Computed values

dissociation of WHCl into WH and Cl in the gas phase
functional: r²SCAN-D4//ωB97X-D3(BJ)
remark: not checked against measurements
D_0: 4.40 eV

Cl at the Σ3 symmetric tilt boundary with (112) boundary plane and [11̄0] tilt axis in fcc Ir, Γ = 1/0.72 atoms/nm²
functional: DFT (PBEsol)
remark: only its sign in r2SCAN was checked against measurements
change in ideal work of separation per segregant atom, Rice-Wang thermodynamic model, segregant at its most favourable site on either fracture surface (negative if embrittling): -5.16 eV

Ru(0001), with a quarter layer of O in hcp hollows (2×2), N atom (in C6H18N3Ti; bonded to 2 C and Ti; one of 2 alike) of the adsorbed product of the step Ti(NMe2)4 → Ti(NMe2)3* + NMe2*, coverage 0.99 per nm²
functional: r²SCAN+rVV10
remark: the product may have lower forms
minimum bond distance r_min(N–C): 1.44 Å
d_max(N–C): 1.45 Å
r(N-Ti): 1.93 Å
height above the topmost non-hydrogen atom of the adsorbate-free surface: 3.0 Å

gaseous Mo(cod)(CO), name: carbonyl(1,5-cyclooctadiene)molybdenum
functional: ωB97X-D3(BJ)
Mo partial atomic charge (Hirshfeld): 0.45 e
Hirshfeld charge on the 1,5-cyclooctadiene ligand: -0.27 e
carbonyl ligand Hirshfeld charge q(CO): -0.18 e